First-principles data

As measured, BiOCl (P4/nmm) has a = 3.883, c = 7.347 Å (tetragonal) and a density of 7.72 g/cm³ (288 K).
Task: estimate the PBE+D3(BJ) result for tetragonal bismuth oxychloride.
Answer: lattice parameter a 3.907 Å, c 7.328 Å, density 7.731 g/cm3, average nearest-neighbor distance 2.576 Å, smallest first-neighbour distance of oxygen 2.331 Å and maximum first-shell O–neighbour separation r_max 2.331 Å

Q: What does PBE+U give for YCr3Fe4O12 in #12?
A: The magnetic moment per atom is 0.1 Bohr magnetons per atom.

Task: estimate the PBE result for HfGe2SiO8 in #47.
Answer: m_e* 0.30 m_0

Task: estimate the PET-OMAD-S+D3(BJ) (machine-learned potential) result for Ba2ZrSnO6 in #225 (5 GPa).
Answer: V/N 14 Å^3/atom

Task: estimate the GFN1-xTB (tight binding) result for Si2C3 in #119 (uniaxially strained by -1.2% along [001]).
Answer: m_e* 0.54 m_0

Task: estimate the r2SCAN result for LuNi2Si2 in #139 ((001) biaxial strain, ε_∥ = -3%, ε_⊥ = 0).
Answer: wavenumber of the lowest-lying optical phonon at the Brillouin zone centre (negative if imaginary) 162.3 cm⁻¹

Task: estimate the PBE result for Sc3Mn2Si3 in #63.
Answer: largest single-site spin moment (m_max) 2.090 Bohr magnetons

Q: What does MACE-MPA-0 (machine-learned potential) give for Ga2Al3N4As in #44?
A: The bulk modulus is 139 GPa.

Task: estimate the MACE-MPA-0 (machine-learned potential) result for Ni3Ag2CuSn2 in #6.
Answer: ΔH_f 0.0 eV per atom

Task: estimate the PBE+D3(BJ) result for ordered Ge2.5Si0.5N4 in #6.
Answer: m_e* 0.27 m_0

Q: What does PBEsol give for Fe6PdNi in #123 ((001) biaxial strain, ε_∥ = -4.5%, ε_⊥ = 0)?
A: The average nearest-neighbor distance is 2.394 Å, the smallest first-neighbour distance of palladium is 2.477 Å and the maximum first-shell Pd–neighbour separation r_max is 3.106 Å.

Q: What does PET-OMat-S (machine-learned potential) give for sinoite (disilicon dinitride oxide) ((010) plane strained biaxially by -4.5%)?
A: The total energy per atom referenced to zero strain is 48.39 meV per atom and the average in-plane stress (tensile positive) is -14.08 GPa.

Q: What does PBE give for hcp thallium (remark: without LO-TO splitting)?
A: The maximum zone-center phonon frequency (no LO-TO splitting) is 81 cm⁻¹.

Task: estimate the PBE result for ZB indium arsenide ((110) biaxial strain, ε_∥ = +2.25%, ε_⊥ = 0).
Answer: average nearest-neighbor distance 2.705 Å, smallest first-neighbour distance of arsenic 2.705 Å and maximum first-shell As–neighbour separation r_max 2.722 Å

Task: estimate the r2SCAN result for Tl4Cl7 in #166 (4 GPa).
Answer: calculated min. direct gap 2.123 eV

Task: estimate the RPBE+D3 result for K4BePAs in #160 (strained +1.12% in shear between [1-100] and [0001]).
Answer: m_e* 0.30 m_0

Q: What does r²SCAN+D3(BJ) give for H3TeCCl3 in #14 (uniaxially strained by -2% along [010])?
A: The maximum first-shell Cl–neighbour separation r_max is 2.985 Å and the mean transverse strain ε_trans is 0.634 %.

Task: estimate the RPBE result for InBiFe2O6 in #146.
Answer: largest single-site spin moment (m_max) 3.791 Bohr magnetons

Task: estimate the LDA result for 2H-WSSe.
Answer: ΔH_f -0.8 eV per atom

Task: estimate the PBE result for Mg3CdZn2O6 in P3m1 (+1% biaxial strain in the (0001) plane).
Answer: lattice parameter a 3.377 Å, c 15.95 Å, density 4.345 g/cm3, average nearest-neighbor distance 2.014 Å, smallest first-neighbour distance of cadmium 2.167 Å and maximum first-shell Cd–neighbour separation r_max 2.270 Å

Task: estimate the SevenNet-0 (machine-learned potential) result for RuMnAl2 in #123.
Answer: second-order elastic constant C44 102.6 GPa, Poisson's ratio from the Hill-averaged bulk and shear moduli 0.269, aggregate compressional wave velocity V_P 5.280 km/s, shear sound speed (polycrystalline) 2.968 km/s and θ_D from elastic constants 413.7 K

Q: What does PW91 give for AuIn in #156?
A: The V/N is 24 Å^3/atom.

Task: estimate the PBE result for Al2NP in #156.
Answer: V/N 15 Å^3/atom

Task: estimate the PBE+D3(BJ) result for BiTaBr8 in #10 (remark: doubtful).
Answer: hole effective mass (harmonic mean over directions) 0.890 m_0